Simulation summary

ωB97M-V//r2SCAN+rVV10 predicts that the ligand transfer O* + NbF5 → O-NbF4* + F*, which hands F to a top Ga atom (originally bonded to 3 O) on bare beta-Ga2O3(010) (lateral cell area of 1.37 nm²) (remark: not checked against measurements; a higher saddle may lie on the way; includes a rearrangement of the surface; the saddle may be that of another motion; the surface is metastable, as it has a lower form) has a reverse barrier of 1.06 eV.
binary-encounter-Bethe (BEB) theory on G0W0 levels//ωB97X-D3(BJ) predicts that gaseous RuH(CO)4 (name: tetracarbonylhydridoruthenium) (remark: not checked against measurements) has a peak electron-impact TICS of 17.9 Å² and an electron energy at the ionization cross section maximum of 88 eV.
HSE06 on r2SCAN geometries predicts that Na on Zn's site at the Zn core of the 30° Shockley partial in ZnTe (space group F-43m) (Burgers vector 1/6⟨112⟩, line along ⟨110⟩, glide plane (111), core structure: glide set, unreconstructed, one defect per 17.3 Å of line) (remark: the same calculation in r2SCAN missed its lab check in Si; includes the potential of a charged line, which depends on the cell) has a segregation energy to the dislocation for charge state -1, sign chosen so that positive means attraction of 0.95 eV.
rev-vdW-DF2 predicts that TiCl4 adsorbed on Al-terminated Al3Ti(110) precovered with 3.6 CH3CH(CH2)CH3 per nm² (1.4 nm² cell) (remark: this method missed its lab check on clean surfaces; it binds differently on the clean surface) has a change in adsorption energy relative to the clean surface (positive = weaker binding) of 1.75 eV.
r2SCAN with HSE06 band edges gives the N_i defect in cubic Al3InP4 (space group P-43m) (ordered phase of the alloy) (remark: a lower state may be missing; the host's gap may be too narrow) a transition level ε(1+/0) measured from the VBM of 0.61 eV, a transition level ε(1+/0) measured down from the CBM of 1.79 eV, a transition level ε(0/1−) measured from the VBM of 1.40 eV and a transition level ε(0/1−) measured down from the CBM of 1.00 eV.
DD-r2SCAN predicts that Sn_Ga–O_As in GaAs (global-minimum configuration found for each charge state) (remark: the pair may not be bound) has a lowest eigenvalue of the elastic dipole tensor in charge state +2, with the Fermi level at the VBM (positive for lattice expansion) of -3.6 eV, a middle of the three eigenvalues of the elastic dipole P, charge state q = +2, Fermi level pinned at the VBM, P > 0 for expansion of -3.0 eV and a highest principal component of the elastic dipole tensor, P_max (charge state +2, Fermi level at the valence band maximum, positive for expansion of the host) of 7.1 eV.
r2SCAN+rVV10 predicts that one NH3 molecule in a-GeO2 (at one cell's bottleneck, in a ring of 7 Ge and 7 O atoms, centred 1.79 Å from the nearest atom of the undisturbed glass, closest contact H to O 1.69 Å) (remark: not checked against measurements; a learned potential made the glass; a lower path may be missing) has an overall permeation barrier along the optimal minimum-energy path (MEP) through the glass, referenced to the isolated gas species of 0.15 eV, a bottleneck energy of the easiest diffusion path through the glass, relative to the most stable site of 1.37 eV and a zero-point energy (ZPE) correction to the energy barrier for permeation of 0.17 eV.
r2SCAN molecular dynamics gives the recoil ejection of HfBr from the surface of amorphous HfO2 with 6.7 OH per nm², then modified (OH replaced by Br: 1.7 per nm²) (kick along the outward normal to the group HfBr as a whole, which has 5 Hf-O bonds to the surface and whose Hf lies 2.58 Å below the highest atom, 1.19 nm² cell at 0 K, one trajectory after a recoil of 16.45 eV) (remark: may be off, as the trajectory didn't conserve energy well; a learned potential made the glass) an angle between the HfBrO(OH)2 velocity and the surface normal at the moment of escape of 12 degrees, a parallel kinetic energy E_∥ of HfBrO(OH)2 on clearing the surface of 0.06 eV, a KE_rot + KE_vib of HfBrO(OH)2 as it clears the surface of 0.62 eV, an instantaneous kinetic energy of the substrate atoms as the HfBrO(OH)2 breaks clear of 1.83 eV and a maximum substrate atom displacement at the moment of HfBrO(OH)2 escape of 0.91 angstrom.
harmonic transition-state theory on RPBE//rev-vdW-DF2 gives the elementary step AlH(CH3)2* → Al(CH3)2* + H* on NiAl(110) (Al/Ni termination, CH3 precoverage 7.5 nm⁻²) (simulation cell of 0.94 nm² in the surface plane) (remark: the layer has a lower arrangement that the search missed; counts from the reactant's rearranged layer; the top may be too high, as its layer is in a higher form than the reactant's) a log10 of the reactive sticking coefficient at 300 °C, neglecting site blocking by the layer of -12.2.
RPBE ΔSCF on r2SCAN+rVV10 geometries gives a C atom (bonded to 3 H and C; one of 3 alike) of intact adsorbed tBuOH on Ir(111), with a quarter layer of O in fcc hollows (2×2) (coverage 0.98 per nm²) (remark: its lab check passed, but had no case like this; the hole is probably overscreened in this small cell) a C 1s BE (vs. E_F, one-point calibration to experiment) of 284.55 eV.
HISS gives V_C–B_C in cubic diamond (C) (spin magnetic moments of 1 and 2 μB in charge states 0 and -1, respectively) a generalised configuration coordinate offset ΔQ between the 0 and -1 charge states of 0.57 amu^½ Å and a largest atomic displacement between the 0 and -1 charge states of 0.13 angstrom.
r2SCAN+rVV10 with HSE06 band edges predicts that the O_i defect in tetragonal Al2SbAs (space group P-4m2) (ordered structure, atoms exchanged with the bulk elements) (remark: a lower state may be missing; not checked against measurements) has a ΔH_f (E_F = E_VBM + E_g/2) of -2.58 eV and a favoured charge state with the Fermi energy at the middle of the band gap of -1 e.
LAK on r2SCAN geometries predicts that an H atom (of a hydroxyl; nearest O at 0.992 and 1.67 Å; its O has Ga at 1.88 Å (which has 4 O), In at 2.23 Å (6 O)) at interstitial H (charge +1; as a hydroxyl; nearest metals Ga at 2.5 Å, Ga at 2.5 Å, In at 2.8 Å, In at 2.8 Å and Ga at 3.2 Å) in amorphous InGaZnO4 (remark: such values missed their lab check, which had only other elements; a learned potential made the glass; includes a lasting rearrangement of the glass) has a ²H NMR quadrupolar coupling parameter C_Q of 0.206 MHz and an EFG asymmetry parameter η of 0.09.
r2SCAN with HSE06 band edges gives B on Ga's site in wurtzite GaN (space group P63mc) (remark: a charge may not be stable) a highest stable defect charge state of 1 e and a lower end of the stable charge-state range of 0.00 e.
HSE06 hybrid DFT gives a gallium vacancy near the interface of HfO2 with the (0001) surface of GaN (GaN side of interface 1, the Ga-face (0001) of GaN facing HfO2, 0.9 Å in, 3 N and 1 O neighbours) (remark: one site in one model; this method missed its lab check) a Fermi contact coupling of 14N at the atom carrying the most spin, charge state -1 of 18.6 MHz.
HSE06 (relaxed in HSE06) predicts that F on O's site in amorphous In-Ga-Zn oxide (In:Ga:Zn = 2:3:1) (at an O site originally bonded to Ga at 1.91 Å, Zn at 1.95 Å, Zn at 1.98 Å, In at 2.20 Å) (remark: a learned potential made the glass; not checked against measurements; one site in one model; a lower form of another sort isn't counted) has a reaction energy E_r for occupying the vacant O site from ½F2 (charge state going from 0 to +1, electron chemical potential at the CBM, negative if downhill) of -3.91 eV and a reaction energy E_r for occupying the vacant O site from ½F2 (charge state going from +2 to +1, electron chemical potential at the CBM, negative if downhill) of -4.98 eV.
r2SCAN molecular dynamics gives the recoil ejection of Si(OH) from the surface of Si0.5Ge0.5(100) with OH bound to the Si and H bound to the Ge of every dimer, alternately on either side of the row (individual trajectory after a 7.605 eV surface-normal kick toward the vacuum on Si(OH) as a whole, linked to the slab by 3 Si–Ge bonds, its Si located 2.10 Å below the uppermost atom, 1.22 nm² cell at 0 K) a ΔE_pot(t = 10.3 fs) of 1.15 eV, a ΔE_pot(t = 19.3 fs) of 2.78 eV, a ΔE_pot(t = 32.8 fs) of 4.39 eV, a ΔE_pot(t = 47.8 fs) of 4.83 eV, a ΔE_pot(t = 64.3 fs) of 4.98 eV and a ΔE_pot(t = 83.8 fs) of 5.27 eV.
HSE06 hybrid DFT gives Ti on Hf's site next to Y on Zr's site in HfZrO4 (space group Pc) (polar orthorhombic phase, Hf and Zr in alternate (001) planes, charge 0, spin 1/2, about C1 symmetry, nucleus: O with 1 Ti at 2.03 Å, 1 Hf at 2.11 Å, 1 O at 2.23 Å and 1 Y at 2.38 Å, with the most spin) (remark: a lower, rearranged state exists) an a_iso(¹⁷O) of -62.1 MHz, an anisotropic ¹⁷O hyperfine coupling constant b (A∥ = a + 2b) of -78.4 MHz, an eQV_zz/h at the ¹⁷O nucleus of -7.53 MHz, an EFG asymmetry parameter η of 0.37, a Voronoi atomic spin population ρ of 0.497 electrons and a local s-channel spin population (PAW-sphere projection) of 0.011 electrons.
HSE06 on r2SCAN geometries gives an Ir atom inserted into amorphous Zr2Al2O7 (total charge +1, sample mean over the set of cells) (remark: not checked against measurements; a learned potential made the glass; a lower path may be missing) a migration energy barrier to a distance of 10 Å, referenced to the lowest site of 3.92 eV.
r2SCAN on HSE06 geometries predicts that the Se_C defect in 4H-SiC (4H polytype, charge +1, spin 1/2, on the hexagonal site of C, about Cs symmetry, nucleus: C with 4 Si at 1.84 to 1.89 Å, 1.84 Å from the atom with the most spin, mean of 2 alike) has a Voronoi atomic spin population ρ of 0.026 electrons.
PW6B95-D3(BJ)//ωB97X-D3(BJ) predicts that the gas-phase protolysis Ir(hfac)(CO)2 + HI → IrI(CO)2 + Hhfac (Hhfac: hexafluoroacetylacetone (enol), hfac: hexafluoroacetylacetonate) (remark: the same calculation in ωB97M-V missed its lab check on activation energies; a far lower saddle may exist) has a ΔH_TS (298 K, singlet, step 2 of 2, vs. separated reactants) of 24.7 kJ mol⁻¹.
one-shot HSE06 on r2SCAN+rVV10 orbitals and geometries predicts that a vacuum-separated Hf0.5Zr0.5O2 (101) slab containing 6 cation planes and constructed from the tetragonal structure (space group P42/nmc) (indexed on a 3.6 × 3.6 × 5.2 Å cell, Hf and Zr in alternate planes, 1×2 cell, bare, doped with 2 Y for Hf and 1 O vacancy per 90 Å² cell, dopants in the middle layers) (remark: not checked against measurements) has a solution energy relative to bixbyite Y2O3 and monoclinic HfO2 of -0.231 eV per Y.
PBEsol + harmonic transition-state theory on rescaled r2SCAN geometries and vibrations gives nitrogen diffusing interstitially in hexagonal AlV2C (space group P63/mmc) (fastest direction, in the (001) plane, at 1 bar N2, assuming a dilute solution and no compound formation) (remark: not checked against measurements; one saddle of the network is mostly a move of host atoms, with an assumed prefactor; beyond the dilute limit, so only a formal value) a base-10 logarithm of the permeability in atoms per meter per second at 100 °C of 2.2, a base-10 logarithm of the permeability in atoms per meter per second at 400 °C of 9.2 and a base-10 logarithm of the permeability in atoms per meter per second at 800 °C of 12.5.
r2SCAN ΔSCF on HSE06 geometries gives an O atom (bonded to 1 Zn at 1.94 Å, 1 Ga at 1.99 Å and 1 In at 2.10 Å; 2.8 Å from the defect's centre; 6.6 Å into the amorphous InGaZnO4 from the other interface) at an O vacancy with added 2 H (charge +4; 6.3 Å into the amorphous InGaZnO4 from the interface) in a stack of a-Al2O3 on a-InGaZnO4 (remark: atoms' shifts narrowly missed their lab check; one small model of the interface; includes a wider rearrangement of the stack; an unsure alignment; the passivant doesn't stay bonded at the defect) an O 1s chemical shift from the average binding energy in the bulk-like region of the amorphous InGaZnO4 in the absence of the defect of 0.78 eV.
RPBE on r2SCAN geometries predicts that one impact of a neutral 35 eV Ar atom on uncovered amorphous Al2O3 surface (polar angle 0°, aim offset 0.1 Å from the middle of the largest open gap between the top atoms, incoming line 0.60 Å from O (1.6 Å below top) and 1.78 Å from Al (1.7 Å below top), 0 K substrate, at the moment the projectile feels the largest force) (remark: not checked against measurements; one trajectory, not a mean; a learned potential made the glass) has a potential energy referenced to the undisturbed surface and a distant projectile of 11.35 eV.
ωB97M-V/SMD//B3LYP-D4 predicts that the second transition state in the aqueous cleavage of the Si-H bond of Si(OSiH3)(SiH3)2-H (a cluster model of silicon's native oxide) by HF2⁻ with NH4⁺ (3 further explicit waters, etchant at 1 mol/L, its parts already together, associative path; at this point: Si-H breaks and H transfer) has a WBI of the Si–H bond to the leaving group of 0.30, an IAO partial charge of the central Si of 0.97 e and a leaving H atom charge (IAO) of -0.30 e.
r2SCAN+rVV10 + harmonic transition-state theory on rescaled r2SCAN geometries and vibrations predicts that bromine diffusing interstitially in cubic Al2Pt (space group Fm-3m) (Br on the Pt sublattice in equilibrium, displaced Pt ejected, ambient 1 bar HBr plus 1 bar H2, dilute-limit, compound formation neglected) (remark: not checked against measurements; the lowest interstitial has a host atom off its site, which may take a high barrier to reach; in the undisturbed crystal it would dissolve less, bind to vacancies much more strongly and perhaps move faster; one saddle of the network is mostly a move of host atoms, with an assumed prefactor; reaching this path from the most stable site may cost more) has a base-10 logarithm of the permeability in atoms per meter per second at 100 °C of -38.9, a base-10 logarithm of the permeability in atoms per meter per second at 400 °C of -13.5 and a base-10 logarithm of the permeability in atoms per meter per second at 800 °C of -1.7.
r2SCAN+rVV10//rev-vdW-DF2 predicts that HI on Me-amd-precovered Rh(111) (2.5 Me-amd/nm²) (1.57 nm² cell, Me-amd: N,N'-dimethylacetamidinate) (remark: the same calculation in rev-vdW-DF2 missed its lab check on clean surfaces; the slab's lower magnetic state isn't used) has an E_ads (negative if bound) of -0.91 eV.
LAK on r2SCAN geometries gives AlP (F-43m) with Si on 1.56% of the Al sites (3.8×10²⁰ cm⁻³) (periodic array of neutral dopants, at the undoped r2SCAN lattice, no spin-orbit coupling) (remark: not checked against measurements) a doping-induced valence band edge shift (aligned at the host cores) of -0.013 eV, a Bloch character retained by the valence band edge of 98 %, a projection of the VBM state onto Si of 0.1 %, a ΔE_CBM (doped minus undoped, host cores aligned) of -0.042 eV, an unfolded weight at the conduction band edge E_c of 97 % and a projection of the CBM state onto Si of 3.0 %.
a mean-field microkinetic model on optB88-vdW//rev-vdW-DF2 (worse than guessing on published processes) gives thermal ALD of MoSi2 on Si-terminated tetragonal MoSi2(112) from MoH2Cp2, then SiHCl3, then H2 (doses: 10 Pa for 2 s then 100 Pa for 10 s then 100 Pa for 10 s, with 5 s purges) (remark: this model missed its lab check; growth from the precursor alone may be false; the model has no sink for the precursor's carbon, so any that stays limits growth; some by-products' volatility is assumed; no growth of MoSi2; that may be false, as this functional puts deposition too far uphill) a net areal density of Mo atoms added per cycle at 100 °C of 0.00 atoms/nm², a net areal density of Si atoms added per cycle at 100 °C of 0.00 atoms/nm², a net areal density of Mo atoms added per cycle at 200 °C of 0.00 atoms/nm² and a net areal density of Si atoms added per cycle at 200 °C of 0.00 atoms/nm².
LAK on r2SCAN geometries gives a Ga atom (bonded to 5 O at 1.88 to 2.00 Å) in amorphous In-Ga-Zn oxide (In:Ga:Zn = 3:2:1) (defect-free, quenched sample 8) (remark: such values missed their lab check; a learned potential made the glass) a ⁷¹Ga quadrupolar coupling constant C_Q of 7.9 MHz.
r2SCAN meta-GGA predicts that tin diffusing interstitially in hexagonal TaB2 (space group P6/mmm) (remark: not checked against measurements; the ideal crystal is unstable in this method) has a barrier to migration parallel to the (001) plane of 2.13 eV, a dissolution energy of Sn at the rate-limiting saddle point (reference: bulk tin) of 15.66 eV, an energy cost of the true interstitial over the most stable form, where it replaces a host atom on its site of 1.28 eV and an activation energy for migration as a true interstitial, with no stop on a host atom's site of 3.89 eV.